Task: estimate the r2SCAN result for Ca2ZnH6 [I4/mmm].
Answer: ρ 2.786 g/cm^3, mean nearest-neighbour distance 1.973 Å, cell length a 3.718 Å, c 13.07 Å and ⟨dNN⟩ (Zn site, 6-fold coordination) 1.795 Å